Calculated properties

Q: What does HSE06 ΔSCF on r2SCAN+rVV10 geometries give for a C atom (in C5H12CuSi; bonded to H, C, Si and Cu) of the adsorbed product of the step O-H* + Cu(hfac)(vtms) → O-Cu(vtms)* + Hhfac (vtms = vinyltrimethylsilane) on hydroxylated monoclinic HfO2(-111), with 2.3 terminal OH and 2.3 bridging OH per nm² (coverage 0.76 per nm²) (remark: not checked against measurements; the product may have lower forms; less sure, as electrons probably drifted into a level that the hole pulls down)?
A: The core-level C 1s binding-energy shift (relative to C bonded to H, C, Si and Cu in gaseous Cu(hfac)(vtms)) is -0.80 eV.

Task: estimate the PBEsol ΔSCF on r2SCAN+rVV10 geometries result for a C atom (in C5H5; bonded to H and 2 C, and to Si of the surface) of the adsorbed product of the step Si-H* + CoCp2 → Si-C5H5* + CoH(C5H5) on Si(100)-(2×1) with two H atoms per dimer, one at each end (at a coverage of 0.85/nm²) (remark: not checked against measurements; the product may have lower forms).
Answer: C 1s core-level shift with respect to C bound to 4 H atoms in gaseous CH4 -1.71 eV